Simulation summary

Fe7Pt3PdNi3 (space group P4mm), in the unit cell of Fe7Co3PdNi3 / DFT-PBEsol / polycrystalline transverse sound velocity 3.244 km/s / elastic-constant Debye temperature TD 482.9 K
La3AgO6 (space group P2/m) / DFT-PBEsol / polycrystalline transverse sound velocity 2.619 km/s / elastic-constant Debye temperature TD 354.0 K
ScSb (space group P63/mmc), atoms initially in the NiAs-type arrangement / HISS / polycrystalline transverse sound velocity 2.944 km/s / elastic-constant Debye temperature TD 328.7 K
Co3Pt4Cu5 (space group P3m1), in the unit cell of Co3Ag4Cu5 / DFT-r2SCAN / polycrystalline transverse sound velocity 2.067 km/s / elastic-constant Debye temperature TD 291.2 K
TaPt (space group Pmma) / DFT-r2SCAN / polycrystalline transverse sound velocity 2.347 km/s / elastic-constant Debye temperature TD 309.5 K
NbMn8Ni3 (space group P3m1) / DFT-r2SCAN (remark: doubtful) / polycrystalline transverse sound velocity 2.196 km/s / elastic-constant Debye temperature TD 307.6 K
FeIn5 (space group I4/mcm) / DFT-r2SCAN / polycrystalline transverse sound velocity 1.706 km/s / elastic-constant Debye temperature TD 199.6 K
SrCuO6I (space group P-31m) / MACE-MPA-0 (machine-learned potential) / polycrystalline transverse sound velocity 1.814 km/s / elastic-constant Debye temperature TD 245.3 K
AgCuHgSnSe4 (space group Ama2) / SevenNet-0 (machine-learned potential) / polycrystalline transverse sound velocity 1.011 km/s / elastic-constant Debye temperature TD 113.5 K
Ga2STe2 (space group Imm2) / DFT-r2SCAN / polycrystalline transverse sound velocity 1.960 km/s / elastic-constant Debye temperature TD 209.6 K
Li2RuO3 (space group C2/c), C2 order with 56% unlike pairs / MACE-MPA-0 (machine-learned potential) / polycrystalline transverse sound velocity 3.239 km/s / elastic-constant Debye temperature TD 511.4 K
ordered In0.25Sc0.75N (space group Imm2), in the unit cell of GaSc3N4 / DFT-PBEsol / polycrystalline transverse sound velocity 3.198 km/s / elastic-constant Debye temperature TD 461.4 K
KAlSeTe (space group P21) / PET-OMat-S (machine-learned potential) / polycrystalline transverse sound velocity 1.771 km/s / elastic-constant Debye temperature TD 182.7 K
Al2AsSb (space group R3m) / DFT-PBEsol / polycrystalline transverse sound velocity 2.861 km/s / elastic-constant Debye temperature TD 319.8 K
RhPd3 (space group Cmmm) / DFT-HSE06 / polycrystalline transverse sound velocity 2.423 km/s / elastic-constant Debye temperature TD 332.3 K
HgZn5S5Se (space group P3m1) / DFT-PBEsol / polycrystalline transverse sound velocity 2.356 km/s / elastic-constant Debye temperature TD 286.4 K